First-principles data

1. Pca2_1 Hf0.5Zr0.5O2 (101) slab in vacuum (6 cation layers), polar axis along c, alternating Hf and Zr planes, 3 H2O adsorbed on each surface and 1 H⁺ transferred from the positive to the negative surface per 37 Å² cell: r2SCAN+rVV10 (remark: not checked against measurements) Δd_1,2/d_bulk (cation layers counted from the positive-polarization face) -6.8 %, Δd_2,3/d_bulk (cation layers counted from the positive-polarization face) 2.9 %, Δd_3,4/d_bulk (cation layers counted from the positive-polarization face) -0.3 %, Δd_4,5/d_bulk (cation layers counted from the positive-polarization face) -0.1 %, Δd_5,6/d_bulk (cation layers counted from the positive-polarization face) -1.6 %
2. free-standing (100) slab of antipolar orthorhombic (Pbca) HfO2 with 4 cation layers, bare slab, Miller indices for a 10.0 × 5.2 × 5.0 Å cell: r2SCAN+rVV10 (remark: this method missed its lab check; it may have no barrier to the lower form; only metastable) deviation of the cation interplanar spacing d_1,2 from its bulk value (planes indexed from the surface, averaged over the two film surfaces) -2.4 %, deviation of the cation interplanar spacing d_2,3 from its bulk value (planes indexed from the surface, averaged over the two film surfaces) 0.4 %
3. self-supporting (001)-cut sheet of tetragonal anatase (I41/amd) TiO2 made up of 6 layers of cations, clean slab with optimized in-plane lattice vectors, areas as cleaved: r2SCAN+rVV10 (remark: this method missed its lab check) deviation of the cation interplanar spacing d_1,2 from its bulk value (planes indexed from the surface, averaged over the two film surfaces) -1.0 %, deviation of the cation interplanar spacing d_2,3 from its bulk value (planes indexed from the surface, averaged over the two film surfaces) 11.8 %, deviation of the cation interplanar spacing d_3,4 from its bulk value (planes indexed from the surface, averaged over the two film surfaces) 0.8 %
4. freestanding (-101)-oriented monoclinic ZrO2 (P21/c) thin film with a thickness of 8 cation layers, ε∥ = +3% (biaxial), no surface passivation: r2SCAN+rVV10 (remark: this method missed its lab check) deviation of the cation interplanar spacing d_1,2 from its bulk value (planes indexed from the surface, averaged over the two film surfaces) -12.8 %, deviation of the cation interplanar spacing d_2,3 from its bulk value (planes indexed from the surface, averaged over the two film surfaces) -5.6 %, deviation of the cation interplanar spacing d_3,4 from its bulk value (planes indexed from the surface, averaged over the two film surfaces) 0.7 %, deviation of the cation interplanar spacing d_4,5 from its bulk value (planes indexed from the surface, averaged over the two film surfaces) -5.2 %
5. free-standing (001)-cut membrane of rutile-structured SnO2 (P42/mnm) comprising 5 cationic layers, no adsorbates: r2SCAN+rVV10 (remark: this method missed its lab check) deviation of the cation interplanar spacing d_1,2 from its bulk value (planes indexed from the surface, averaged over the two film surfaces) -15.0 %, deviation of the cation interplanar spacing d_2,3 from its bulk value (planes indexed from the surface, averaged over the two film surfaces) 5.7 %
6. unsupported 6-cation-layer slab model of the (11-20) surface of α-Al2O3 (corundum, R-3c), Miller indices referred to a 4.8 × 4.8 × 13.0 Å cell, 4 H2O adsorbed per 36 Å² surface cell on each side: r2SCAN+rVV10 (remark: not checked against measurements; some molecules are loosely bound and turn easily; sensitive to the arrangement of H) Δd_1,2/d_bulk (cation layers counted from the higher-vacuum-level face) 0.2 %, Δd_2,3/d_bulk (cation layers counted from the higher-vacuum-level face) 0.0 %, Δd_3,4/d_bulk (cation layers counted from the higher-vacuum-level face) 0.0 %, Δd_4,5/d_bulk (cation layers counted from the higher-vacuum-level face) 0.0 %, Δd_5,6/d_bulk (cation layers counted from the higher-vacuum-level face) 0.3 %